Simulation summary

Within hybrid DFT (HSE06), Pt2Ge2SSe3 in I4/mmm (at 4 GPa) is found to have a calculated bandgap of 0.0 eV.

tetragonal Pd₈TeS in P4̄ (under +4.5% shear between [110] and [001]) was studied in hybrid DFT (HSE06), where its D(E) averaged from about 0.2 eV below to about 0.2 eV above E_F equals 0.341 states/eV per atom, its E_strain equals 3.904 meV per atom and its shear stress equals 1.682 GPa.

rhombohedral Al₅In₂As₆Sb in R3m (under uniaxial strain of +1.5% in the [11̄00] direction) was studied in hybrid DFT (HSE06), where its calculated bandgap equals 0.3 eV.

Sc2IrCoGa4 in Amm2 was studied in BLYP (remark: doubtful: it includes the strain energy of another functional's geometry), where its formation energy from the elements equals -0.5 eV per atom.

Within DFT-LDA, triclinic C₁₀H₈Cl₂F₂N₂Pt in P1̄ (under 1.5 GPa pressure) (remark: doubtful) is found to have a directional harmonic mean hole mass ⟨1/m_h*⟩⁻¹ of 6.258 m_0.

Experimentally, TiO2 (anatase, I41/amd) has a hole mass of 0.8 m_e. Within GLLB-SC, baddeleyite-type titanium(IV) oxide is found to have a directional harmonic mean hole mass ⟨1/m_h*⟩⁻¹ of 1.262 m_0.

In experiments on NiWO4 (P2/c), the band gap is 2.97 eV (wolframite). wolframite nickel tungsten oxide was studied in PBEsol+DMFT, where its calculated bandgap equals 3.3 eV.

Within hybrid DFT (HSE06), Hg2CdTe3 in I4/mmm is found to have a formation energy from the elements of -0.2 eV per atom.

Within hybrid DFT (HSE06), hexagonal barium nickel trioxide (BaNiO₃) in P6₃mc (+2.25% (0001) biaxial strain) is found to have a calculated bandgap of 3.1 eV.

Within hybrid DFT (HSE06), SnMnS3 in P21/m (on the lattice of CoMnS3) is found to have a magnetization M of 0.0 μB/atom.

In the lab, Si3N4 (amorphous) shows an electron mass of 0.5 m_e (film, approximate value). Within DFT (r2SCAN), cubic trisilicon tetranitride is found to have a conduction-band effective mass of 0.38 m_0.

Within SevenNet-0 (machine-learned potential), Ag2GeTe3 in Cmc21 is found to have an incompressibility of 36 GPa.

orthorhombic NiNbGe in Pnma (-1% (001) biaxial strain) was studied in PET-MAD-S 1.6 (machine-learned potential), where its cell volume per atom equals 14 Å³/atom.

HfSi3C4 in P-43m (Imm2 order with 50% unlike pairs) was studied in LDA (VWN), where its calculated bandgap equals 1.4 eV.

Within DFT (r2SCAN), Sc2In3AlN6 in P3m1 is found to have a directional harmonic mean hole mass ⟨1/m_h*⟩⁻¹ of 0.560 m_0.

rhombohedral V₂Se₃SH₂ in R3m was studied in r2SCAN+D3(BJ), where its conduction-band effective mass equals 0.89 m_0.

hexagonal Cu₃CeB₂ in P6/mmm was studied in PET-OMat-S (machine-learned potential), where its cell volume per atom equals 12 Å³/atom.

Within DFT (PBEsol), CrWO3 in R-3c is found to have a magnetization M of 0.8 μB/atom.

orthorhombic V₂MgO₄ in Cmcm (ferromagnetic) was studied in hybrid DFT (HSE06) (remark: doubtful), where its calculated bandgap equals 1.7 eV.

orthorhombic WVB₄ in Pmmm (+2% uniaxial deformation along [100], cell otherwise fixed) was studied in MS-PBEl, where its D(E) averaged from about 0.2 eV below to about 0.2 eV above E_F equals 0.410 states/eV per atom.

tetragonal dimercury difluoride (HgF) in I4/mmm was studied in HSE06+D3 (remark: without LO-TO splitting), where its highest optical phonon frequency at Γ equals 360 cm^-1.

Within DFT (PBEsol), Ta6ON5 in I4/mmm is found to have a D(E) averaged from about 0.4 eV below to about 0.4 eV above E_F of 0.561 states/eV per atom.

Within PET-OMat-S (machine-learned potential), triclinic Pt₂NiCo in P1̄ is found to have a formation energy from the elements of -0.1 eV per atom.

Within DFT-LDA, gamma-titanium monoaluminide is found to have a D(E) averaged from about 0.2 eV below to about 0.2 eV above E_F of 0.911 states/eV per atom and an average band velocity magnitude at E_F of 3.675 10⁵ m/s.